Formula  Space group  Method  Result
intermetallic Y3Ni6Zn5  Immm, no. 71  r2SCAN  mean Y Bader volume 15.1 Å³; mean Ni Bader volume 15.0 Å³; mean Zn Bader volume 16.4 Å³
TlRe6Se8Cl3  P-1, no. 2  r2SCAN  mean Tl Bader volume 33.3 Å³; mean Re Bader volume 14.1 Å³; mean Se Bader volume 28.7 Å³; mean Cl Bader volume 28.9 Å³
calcium zinc aluminum germanide Ca2Zn4AlGe3  P-4m2, no. 115  r2SCAN  mean Ca Bader volume 14.3 Å³; mean Zn Bader volume 17.8 Å³; mean Al Bader volume 15.2 Å³; mean Ge Bader volume 24.7 Å³
intermetallic CaNi6Sn6  Immm, no. 71  r2SCAN  mean Ca Bader volume 12.6 Å³; mean Ni Bader volume 13.6 Å³; mean Sn Bader volume 20.1 Å³
C15H16Cl4S2Sn  C2/c, no. 15  r²SCAN+rVV10  mean Sn Bader volume 13.6 Å³; mean C Bader volume 10.5 Å³; mean H Bader volume 6.5 Å³; mean S Bader volume 22.1 Å³; mean Cl Bader volume 32.2 Å³
mercury plutonium oxide HgPu2O2  I4/mmm, no. 139  r2SCAN  mean Hg Bader volume 34.1 Å³; mean Pu Bader volume 20.4 Å³; mean O Bader volume 12.4 Å³
vanadium ruthenium phosphide V2Ru5P  Pbam, no. 55  r2SCAN  mean V Bader volume 8.8 Å³; mean Ru Bader volume 14.9 Å³; mean P Bader volume 12.2 Å³
intermetallic Zn3In3Ga8  Immm, no. 71  r2SCAN  mean Zn Bader volume 16.0 Å³; mean In Bader volume 22.8 Å³; mean Ga Bader volume 18.9 Å³
manganese carbide Mn3C  Pnma, no. 62  r2SCAN  mean Mn Bader volume 11.0 Å³; mean C Bader volume 10.0 Å³
intermetallic Y3MgAg  Cmcm, no. 63  r2SCAN  mean Y Bader volume 23.4 Å³; mean Mg Bader volume 26.3 Å³; mean Ag Bader volume 37.6 Å³
SrZnSbF  P4/nmm, no. 129  r2SCAN  mean Sr Bader volume 18.3 Å³; mean Zn Bader volume 16.4 Å³; mean Sb Bader volume 38.0 Å³; mean F Bader volume 14.8 Å³
intermetallic SrAu3Al3  Pmmn, no. 59  r2SCAN  mean Sr Bader volume 18.0 Å³; mean Au Bader volume 31.0 Å³; mean Al Bader volume 9.0 Å³
KCuTiSeS2  P2_1/m, no. 11  r2SCAN  mean K Bader volume 20.6 Å³; mean Cu Bader volume 12.7 Å³; mean Ti Bader volume 9.2 Å³; mean Se Bader volume 31.4 Å³; mean S Bader volume 27.4 Å³
intermetallic Ba2Pt4AgSn3  P-4m2, no. 115  r2SCAN  mean Ba Bader volume 25.3 Å³; mean Pt Bader volume 26.5 Å³; mean Ag Bader volume 20.1 Å³; mean Sn Bader volume 21.0 Å³
In2P2O7  P21/c  r2SCAN  mean In Bader volume 20.6 Å³; mean P Bader volume 2.8 Å³; mean O Bader volume 16.1 Å³
Mn3TiP6Te2O24  R3, no. 146  r²SCAN+U  mean Mn Bader volume 10.7 Å³; mean Ti Bader volume 6.8 Å³; mean P Bader volume 2.9 Å³; mean Te Bader volume 18.4 Å³; mean O Bader volume 16.0 Å³
hafnium manganese silicide HfMnSi  P4/nmm, no. 129  r2SCAN  mean Hf Bader volume 14.7 Å³; mean Mn Bader volume 12.2 Å³; mean Si Bader volume 19.5 Å³
BiCdO2At  P2_1/m, no. 11  r²SCAN+rVV10  mean Bi Bader volume 21.1 Å³; mean Cd Bader volume 17.3 Å³; mean O Bader volume 14.3 Å³; mean At Bader volume 46.1 Å³
sodium magnesium neptunium selenide Na3Mg2NpSe6  C2/m, no. 12  r2SCAN  mean Na Bader volume 9.5 Å³; mean Mg Bader volume 6.2 Å³; mean Np Bader volume 19.2 Å³; mean Se Bader volume 37.4 Å³
intermetallic Zr4Fe3Ru  P4/mmm, no. 123  r2SCAN  mean Zr Bader volume 14.1 Å³; mean Fe Bader volume 18.0 Å³; mean Ru Bader volume 21.5 Å³
ruthenium zinc germanide Ru2Zn6Ge  C2/m, no. 12  r2SCAN  mean Ru Bader volume 17.2 Å³; mean Zn Bader volume 12.8 Å³; mean Ge Bader volume 13.4 Å³
intermetallic Mg8In3Bi2  Cmmm, no. 65  r2SCAN  mean Mg Bader volume 9.3 Å³; mean In Bader volume 48.2 Å³; mean Bi Bader volume 61.8 Å³
yttrium rhodium silicide Y2Rh3Si5  C2/c, no. 15  r2SCAN  mean Y Bader volume 14.5 Å³; mean Rh Bader volume 19.9 Å³; mean Si Bader volume 14.8 Å³
Heusler LiNi2Sn  -  r2SCAN  mean Li Bader volume 3.0 Å³; mean Ni Bader volume 15.2 Å³; mean Sn Bader volume 19.0 Å³